Computed values

Formula & Symmetry & Case & Functional & Workfunction [eV] & experimental value \\
\hline
A15 trichromium silicide(100) surface & - & spin-paired calculation & GGA-PBEsol & 4.5 & Cr3Si (phase not stated): work function 3.23 eV (1400 K, thermionic emission) \\
Heusler Rh$_2$MnSn(111) surface & Fm$\bar{3}$m & - & r²SCAN & 4.0 & - \\